DFT results

Q: What does r²SCAN-D4//ωB97X-D3(BJ) give for the gas-phase dissociative ionization e⁻ + Co(acac)(CO) → Co(acac)⁺ + CO + 2 e⁻ (acac: acetylacetonato) (remark: not checked against measurements)?
A: The thermochemical threshold at 0 K is 8.95 eV.

Q: What does RPBE//rev-vdW-DF2 give for TiF4* on Si-terminated C54-TiSi2(111) precovered by I* at 5.9 nm⁻² (slab area 1.36 × 10⁻¹⁴ cm² per cell) (remark: the same calculation in rev-vdW-DF2 missed its lab check on clean surfaces; the layer has a lower arrangement that the search missed)?
A: The adsorbate binding energy (negative = attractive) is 0.27 eV and the ΔE_ads relative to the clean surface (positive = weaker adsorption) is 0.18 eV.